DFT results

Crystal, Case, Functional, Remark, Result
bare monoclinic HfO2(-111), "C atom (in C9H17N2Zr; bonded to 3 H and N; 1.6 Å above the adsorbate-free surface's top heavy atom) of the adsorbed product of the step ZrCp(NMe2)3 → Zr(C5H5)(NMe2)2* + NMe2*, coverage 0.76 per nm²", r2SCAN ΔSCF on r2SCAN+rVV10 geometries, not checked against measurements; the product may have lower forms, C 1s BE shift vs. C bonded to 3 H and N in ZrCp(NMe2)3(g) 0.26 eV; initial-state part of the C 1s shift (relative to C bonded to 3 H and N in gaseous ZrCp(NMe2)3) 1.60 eV; final-state (screening) part of the C 1s shift relative to C bonded to 3 H and N in gaseous ZrCp(NMe2)3 -1.34 eV
α-cristobalite SiO2(101) surface with 4.9 single silanol groups per nm², "C atom (in C4H10InO3; bonded to 2 H, O and C) of the adsorbed product of the step O-InEt2* + O3 → O-InEt(OOOEt)* (earlier: InEt3 binds at O-H and loses Et as C2H6), adsorbate coverage of 0.61 per nm²", r2SCAN ΔSCF on r2SCAN+rVV10 geometries, not checked against measurements; the product may have lower forms, core-level C 1s binding-energy shift (relative to C bonded to 3 H and C in gaseous InEt3) 1.63 eV; initial-state part of the C 1s shift (relative to C bonded to 3 H and C in gaseous InEt3) 2.35 eV; final-state (screening) part of the C 1s shift (relative to C bonded to 3 H and C in gaseous InEt3) -0.72 eV